Formula; Symmetry; Case; Method; Vacuum work function [eV]
Lu2HfZrAuTl3; P4mm; (110) surface; DFT (r2SCAN); 3.63
AlGa3Ir4; P4/mmm; (110)-oriented surface; DFT (r2SCAN); 5.06
fluorite-type TmH2; -; (111)-oriented surface; DFT (PBEsol); 3.06
alpha-ThSi2; -; (103)-oriented surface; DFT (r2SCAN); 3.95